transition-state theory on rev-vdW-DF2//r2SCAN+rVV10 run on amorphous Si3N4 with 4.3 NH2 and 4.3 NH per nm², reaction N-H* + MoCl5 → N-MoCl4* + HCl at a full inhibitor layer of pinacolborane (bound by HBpin + H* → BC6H12O2* + H2; 1.7 per nm²), 1.16 nm² cell, gas at 10 Pa (remark: not checked against measurements; its edge-sharing tetrahedra may be unusually reactive; one patch of a glass that a learned potential made; other bonds change too; the slab has a lower form; with estimated vibrations) finished: log10 of the net rate per site in s⁻¹ at 250 °C, ignoring competing reactions = -3.2, log10 of the net rate per site in s⁻¹ at 400 °C, ignoring competing reactions = -2.8, log10 of the net rate per site in s⁻¹ at 550 °C, ignoring competing reactions = -2.5
transition-state theory on r2SCAN+rVV10 run on a-TiO2 with a surface OH coverage of 4.1 per nm², reaction MoO2(acac)2 → MoO2(acac)* + acac* (MoO2(acac)2 = bis(acetylacetonato)dioxomolybdenum), supercell area 1.46 nm², p_gas = 10 Pa (remark: this method missed its lab check on sticking probabilities; a higher saddle may lie on the way; a lower, reacted state exists; an unconfirmed saddle; an upper limit; crowded by its periodic images; one patch of a glass that a learned potential made; the product can fall back, so it assumes a further step that takes 1 s) finished: log10 of the net rate per site in s⁻¹ at 150 °C, ignoring competing reactions = 2.7, log10 of the net rate per site in s⁻¹ at 250 °C, ignoring competing reactions = 1.6, log10 of the net rate per site in s⁻¹ at 350 °C, ignoring competing reactions = -1.3, log10 of the net rate per site in s⁻¹ at 450 °C, ignoring competing reactions = -3.6
transition-state theory on r2SCAN+rVV10 run on clean molybdenum (110) surface, reaction Mo(C6H6)2 → C12H11Mo* + H* (by C-H scission) at a full inhibitor layer of bis(dimethylamino)dimethylsilane (bound by SiMe2(NMe2)2 → SiC6H17N2* + ½ H2; 2.0 per nm²), supercell area 1.54 nm², p_gas = 10 Pa (remark: not checked against measurements; a structure isn't fully relaxed; an unconfirmed saddle; assumes that the H is carried off; the inhibitors move aside, over an unknown barrier; with estimated vibrations) finished: log10 of the net rate per site in s⁻¹ at 150 °C, ignoring competing reactions = -12.1, log10 of the net rate per site in s⁻¹ at 250 °C, ignoring competing reactions = -10.0, log10 of the net rate per site in s⁻¹ at 350 °C, ignoring competing reactions = -8.5
transition-state theory on rev-vdW-DF2//r2SCAN+rVV10 run on a-HfO2 with a surface OH coverage of 6.7 per nm², reaction HfCl4 → HfCl3* + Cl* at a full inhibitor layer of benzenethiol (bound by PhSH + OH* → C6H5S* + H2O; 4.2 per nm²), less one molecule per cell,, supercell area 1.19 nm², p_gas = 10 Pa (remark: not checked against measurements; one patch of a glass that a learned potential made; the product can fall back, so it assumes a further step that takes 1 s; the top may be a constrained point on the way into the layer; with estimated vibrations) finished: log10 of the net rate per site in s⁻¹ at 150 °C, ignoring competing reactions = -11.9, log10 of the net rate per site in s⁻¹ at 250 °C, ignoring competing reactions = -12.2, log10 of the net rate per site in s⁻¹ at 350 °C, ignoring competing reactions = -12.4
transition-state theory on optB88-vdW//r2SCAN+rVV10 run on a-Al2O3 with a surface OH coverage of 7.2 per nm², reaction OH* + pyrrole → NC4H4* + H2O, supercell area 1.11 nm², p_gas = 10 Pa (remark: r2SCAN+rVV10 missed its lab check on sticking probabilities; includes a surface proton's move; one patch of a glass that a learned potential made; other bonds change too; the slab has a lower form) finished: log10 of the net rate per site in s⁻¹ at 150 °C, ignoring competing reactions = -8.1, log10 of the net rate per site in s⁻¹ at 250 °C, ignoring competing reactions = -5.9, log10 of the net rate per site in s⁻¹ at 350 °C, ignoring competing reactions = -4.4, log10 of the net rate per site in s⁻¹ at 450 °C, ignoring competing reactions = -3.4
transition-state theory on ωB97M-V//r2SCAN+rVV10 run on methyl-functionalized amorphous SiO2 (model of SiOCH) with 2.8 Si-CH3/nm² and 1.4 OH/nm², reaction O-H* + Ru(EtCp)2 → O-Ru(EtCp)* + EtCpH (Ru(EtCp)2 = bis(ethylcyclopentadienyl)ruthenium) at a full inhibitor layer of (diethylamino)trimethylsilane (bound by SiMe3(NEt2) + H* → SiC3H9* + C4H11N; 0.7 per nm²), supercell area 1.45 nm², p_gas = 10 Pa (remark: not checked against measurements; one patch of a glass that a learned potential made; the slab may have a lower form; with estimated vibrations) finished: log10 of the net rate per site in s⁻¹ at 150 °C, ignoring competing reactions = -24.5, log10 of the net rate per site in s⁻¹ at 250 °C, ignoring competing reactions = -20.0, log10 of the net rate per site in s⁻¹ at 350 °C, ignoring competing reactions = -17.0
transition-state theory on rev-vdW-DF2//r2SCAN+rVV10 run on bare TiN(100) slab, reaction [C5H7O2]* + Ru(EtCp)2 → EtCp* + [C5H7O2]Ru(EtCp)* (Ru(EtCp)2 = bis(ethylcyclopentadienyl)ruthenium) at a full inhibitor layer of acetylacetone (enol) (bound by Hacac → C5H7O2* + ½ H2; 3.4 per nm²), less one molecule per cell,, supercell area 1.78 nm², p_gas = 10 Pa (remark: not checked against measurements; a structure isn't fully relaxed; from a constrained structure, not a true saddle; its electronic state is in doubt; the final products' energy is unknown; with estimated vibrations) finished: log10 of the net rate per site in s⁻¹ at 150 °C, ignoring competing reactions = -52.1, log10 of the net rate per site in s⁻¹ at 250 °C, ignoring competing reactions = -42.3, log10 of the net rate per site in s⁻¹ at 350 °C, ignoring competing reactions = -35.6
transition-state theory on r2SCAN+rVV10 run on clean cobalt (0001) surface, reaction [C4H7O]* + Ru(EtCp)2 → EtCp* + [C4H7O]Ru(EtCp)* (Ru(EtCp)2 = bis(ethylcyclopentadienyl)ruthenium) at a full inhibitor layer of butanal (bound by butanal → C4H7O* + ½ H2; 6.1 per nm²), less one molecule per cell,, supercell area 1.47 nm², p_gas = 10 Pa (remark: not checked against measurements; a structure isn't fully relaxed; from a constrained structure, not a true saddle; the final products' energy is unknown; the reference layer relaxed to a lower form; with estimated vibrations) finished: log10 of the net rate per site in s⁻¹ at 150 °C, ignoring competing reactions = -68.9, log10 of the net rate per site in s⁻¹ at 250 °C, ignoring competing reactions = -56.0, log10 of the net rate per site in s⁻¹ at 350 °C, ignoring competing reactions = -47.2
transition-state theory on rev-vdW-DF2//r2SCAN+rVV10 run on clean copper (100) surface, reaction Hf(NEtMe)4 → Hf(NEtMe)3* + NEtMe* (Hf(NEtMe)4 = tetrakis(ethylmethylamido)hafnium), supercell area 1.01 nm², p_gas = 10 Pa (remark: this method missed its lab check on sticking probabilities; crowded by its periodic images; the product can fall back, so it assumes a further step that takes 1 s) finished: log10 of the net rate per site in s⁻¹ at 150 °C, ignoring competing reactions = 3.2, log10 of the net rate per site in s⁻¹ at 250 °C, ignoring competing reactions = -0.8, log10 of the net rate per site in s⁻¹ at 350 °C, ignoring competing reactions = -3.5, log10 of the net rate per site in s⁻¹ at 450 °C, ignoring competing reactions = -5.4
transition-state theory on r2SCAN+rVV10 run on clean tungsten (110) surface, reaction AlMe2(OiPr) → AlC4H10O* + CH3* (AlMe2(OiPr) = isopropoxodimethylaluminium), supercell area 1.13 nm², p_gas = 10 Pa (remark: this method missed its lab check on sticking probabilities; an unconfirmed saddle; the product can fall back, so it assumes a further step that takes 1 s; with estimated vibrations) finished: log10 of the net rate per site in s⁻¹ at 150 °C, ignoring competing reactions = 4.4, log10 of the net rate per site in s⁻¹ at 250 °C, ignoring competing reactions = 4.3, log10 of the net rate per site in s⁻¹ at 350 °C, ignoring competing reactions = 4.0, log10 of the net rate per site in s⁻¹ at 450 °C, ignoring competing reactions = 3.6
transition-state theory on rev-vdW-DF2//r2SCAN+rVV10 run on amorphous Ta2O5 with 4.7 OH per nm², reaction O-H* + Ru(tmm)(CO)3 → O-Ru(CO)3(tmm·H)* (Ru(tmm)(CO)3 = tricarbonyl(trimethylenemethane)ruthenium) at a full inhibitor layer of butanethiol (bound by BuSH + OH* → C4H9S* + H2O; 3.1 per nm²), less one molecule per cell,, 1.27 nm² cell, gas at 10 Pa (remark: not checked against measurements; an unconfirmed saddle; one patch of a glass that a learned potential made; the product can fall back, so it assumes a further step that takes 1 s; the slab has a lower form; with estimated vibrations) finished: log10 of the net rate per site in s⁻¹ at 150 °C, ignoring competing reactions = -6.6, log10 of the net rate per site in s⁻¹ at 250 °C, ignoring competing reactions = -8.1, log10 of the net rate per site in s⁻¹ at 350 °C, ignoring competing reactions = -9.0
transition-state theory on r2SCAN+rVV10 run on clean ruthenium (0001) surface, reaction HfCp(NMe2)3 → Hf(C5H5)(NMe2)2* + NMe2* (HfCp(NMe2)3 = (cyclopentadienyl)tris(dimethylamido)hafnium) at a full inhibitor layer of butylphosphonic acid (bound by BuPO3H2 → PC4H10O3* + ½ H2; 5.7 per nm²), less one molecule per cell,, supercell area 1.57 nm², p_gas = 10 Pa (remark: not checked against measurements; a surface atom is drawn up, over an unknown barrier; from a constrained structure, not a true saddle; its electronic state is in doubt; the final products' energy is unknown; the reference layer relaxed to a lower form; with estimated vibrations) finished: log10 of the net rate per site in s⁻¹ at 150 °C, ignoring competing reactions = -89.2, log10 of the net rate per site in s⁻¹ at 250 °C, ignoring competing reactions = -73.5, log10 of the net rate per site in s⁻¹ at 350 °C, ignoring competing reactions = -62.8
transition-state theory on rev-vdW-DF2//r2SCAN+rVV10 run on bare TiSi2 (C54) (001), reaction Ru(tmm)(CO)3 → Ru(tmm)(CO)2* + CO* (Ru(tmm)(CO)3 = tricarbonyl(trimethylenemethane)ruthenium) at a full inhibitor layer of acetylacetone (enol) (bound by Hacac → C5H7O2* + H*; 2.6 per nm²), less one molecule per cell,, supercell area 1.57 nm², p_gas = 10 Pa (remark: not checked against measurements; from a constrained structure, not a true saddle; other bonds change too; the inhibitors move aside, over an unknown barrier; the product can fall back, so it assumes a further step that takes 1 s; the slab has a lower form; with estimated vibrations) finished: log10 of the net rate per site in s⁻¹ at 150 °C, ignoring competing reactions = 4.2, log10 of the net rate per site in s⁻¹ at 250 °C, ignoring competing reactions = 3.9, log10 of the net rate per site in s⁻¹ at 350 °C, ignoring competing reactions = 1.1
transition-state theory on rev-vdW-DF2//r2SCAN+rVV10 run on clean platinum (111) surface, reaction MoCl5 → MoCl4* + Cl* at a full inhibitor layer of acetylacetone (enol) (bound by Hacac → C5H7O2* + ½ H2; 2.4 per nm²), less one molecule per cell,, supercell area 1.67 nm², p_gas = 10 Pa (remark: not checked against measurements; its electronic state is in doubt; the product can fall back, so it assumes a further step that takes 1 s; with estimated vibrations) finished: log10 of the net rate per site in s⁻¹ at 250 °C, ignoring competing reactions = -0.4, log10 of the net rate per site in s⁻¹ at 400 °C, ignoring competing reactions = -0.1, log10 of the net rate per site in s⁻¹ at 550 °C, ignoring competing reactions = -0.5
transition-state theory on optB88-vdW//r2SCAN+rVV10 run on hydroxylated monoclinic ZrO2(-111) with 4.5 bridging OH nm⁻², reaction RuCpEt(CO)2 → Ru(C5H5)(CO)2* + Et* (RuCpEt(CO)2 = dicarbonyl(cyclopentadienyl)(ethyl)ruthenium), supercell area 1.33 nm², p_gas = 10 Pa (remark: r2SCAN+rVV10 missed its lab check on sticking probabilities; a higher saddle may lie on the way; a lower path may exist; the product can fall back, so it assumes a further step that takes 1 s; the saddle covers only part of the step; with estimated vibrations) finished: log10 of the net rate per site in s⁻¹ at 150 °C, ignoring competing reactions = -16.6, log10 of the net rate per site in s⁻¹ at 250 °C, ignoring competing reactions = -16.2, log10 of the net rate per site in s⁻¹ at 350 °C, ignoring competing reactions = -15.9, log10 of the net rate per site in s⁻¹ at 450 °C, ignoring competing reactions = -15.6
transition-state theory on rev-vdW-DF2//r2SCAN+rVV10 run on bare tetragonal W2N(001), of the β-Mo2N type, reaction RuO4 → RuO3* + O*, supercell area 1.46 nm², p_gas = 10 Pa (remark: this method missed its lab check on sticking probabilities; a higher saddle may lie on the way; a structure isn't fully relaxed; its electronic state is in doubt; other bonds change too; the product can fall back, so it assumes a further step that takes 1 s; the product is barely a minimum; the saddle may be that of another motion; the slab has a lower form) finished: log10 of the net rate per site in s⁻¹ at 150 °C, ignoring competing reactions = -10.8, log10 of the net rate per site in s⁻¹ at 250 °C, ignoring competing reactions = -8.6, log10 of the net rate per site in s⁻¹ at 350 °C, ignoring competing reactions = -7.0, log10 of the net rate per site in s⁻¹ at 450 °C, ignoring competing reactions = -5.9